Compound; Symmetry; Method; ρ_calc [g cm⁻³]; Formation energy with respect to competing phases [meV per atom]; E_coh [eV atom⁻¹]; Fermi-level density of states [per eV per atom]
Ti2Rh6H; Fm-3m; r2SCAN meta-GGA; 10.42; -7; 5.54; 0.50